According to DFT (PBEsol), tetragonal Hf2NbCN2 in I4mm has a C33 of 623.0 GPa, a C44 of 138.8 GPa, an isotropic Poisson ratio (VRH) of 0.243, an aggregate compressional wave velocity VP of 6.652 km s⁻¹, a transverse sound velocity vt of the polycrystalline aggregate of 3.877 km s⁻¹ and a Debye temperature from elastic constants of 570.2 K.

According to hybrid DFT (HSE06), cubic lithium antimonide has a computed band gap Eg of 1.27 eV. In the lab, it shows a band gap of 1.25 eV (β).

According to DFT (PBEsol), cubic NiBiSe in P213 has a density of states N(E) averaged over approximately EF ± 0.4 eV of 0.488 states/eV per atom, a Voigt–Reuss–Hill shear modulus of 45.84 GPa, a Young's modulus E in the Hill approximation of 119.1 GPa, a C11 of 170.3 GPa, a C12 of 63.22 GPa and a C44 of 41.32 GPa.

At the DFT (PBEsol) level, tetragonal HfNbC2 in P4/nmm (periodic 2/2 multilayer) (remark: doubtful: the k-mesh, or the interpolation on it, may be too coarse) shows a phonon contribution to the basal-plane electrical resistivity at 300 K of 40.16 uOhm cm, a c-axis ρe-ph at 300 K of 26.65 uOhm cm and a mean free path le of conduction electrons at 300 K of 4.108 nm.